Computed values

hydroxylated (101) surface of α-cristobalite SiO$_2$, 4.9 OH nm⁻², all single silanols, reaction O-VOCl2* + NH3 → O-VOCl(NH2)* + HCl (co-reactant's ligand exchange; following O-H* + VOCl3 → O-VOCl2* + HCl; the grafted V is bonded to one O of the surface), surface supercell of 1.63 nm² / ωB97M-V//r2SCAN+rVV10 (remark: not checked against measurements) / adsorption energy before reaction (negative if bound) -0.86 eV / reaction energy (from the separated reactants to the separated products) 0.46 eV / reaction energy (from the separated reactants to the separated products, at the best site found) 0.31 eV / reaction energy (from the separated reactants to the adsorbed products, before desorption) 0.03 eV / desorption energy of the gaseous product 0.43 eV
cubic diamond (carbon), substitutional Ru dopant, charge -1, spin 1/2, about C3v symmetry, nucleus: C with 3 C at 1.49 to 1.51 Å and 1 Ru at 1.83 Å, 1.83 Å from the atom with the most spin, mean of 3 alike / DD-PBE0 on HSE06 geometries / isotropic ¹³C hyperfine coupling a -2.08 MHz / axial ¹³C hyperfine coupling b (A∥ = a + 2b) 2.15 MHz / net spin on the atom (in its Voronoi cell) 0.028 electrons
monoclinic hafnium dioxide, Si–Ta defect pair (Si$_{Hf}$–Ta$_{Hf}$), ground-state configuration in each charge state / r²SCAN (remark: its two charges lie on unlike sites or axes; not checked against measurements) / transition level above valence band (+1/0) 3.84 eV / pressure coefficient of the transition level's height above the valence band (+1/0) 29 meV/GPa / pressure coefficient of the transition level's depth below the conduction band (+1/0) -23 meV/GPa
amorphous SiO$_2$ capacitor with W(110) electrodes and 1.8 excess O atoms per nm², Si atom (bonded to 3 O at 1.65 to 1.70 Å and 2 W at 2.61 to 3.08 Å; 1.1 Å from the defect's centre; 2.4 Å into the amorphous SiO2 from the electrode's outer plane) at an O vacancy (1.7 Å into the amorphous SiO2 from the electrode's outer plane) in a stack / PBEsol ΔSCF on r2SCAN geometries (remark: atoms' shifts narrowly missed their lab check; one small model of the interface; the stack has a lower, rebuilt form; the shift's zero is unsure by a few tenths of an eV; the frozen core made Si's shifts 12% too large in test molecules) / core-level Si 2p binding-energy shift (relative to the mean line 3 to 5.5 Å from the metal in the amorphous SiO2 without the defect) -1.33 eV / initial-state part of the Si 2p shift (relative to the mean line 3 to 5.5 Å from the metal in the amorphous SiO2 without the defect) -0.35 eV / final-state (screening) part of the Si 2p shift (relative to the mean line 3 to 5.5 Å from the metal in the amorphous SiO2 without the defect) -0.98 eV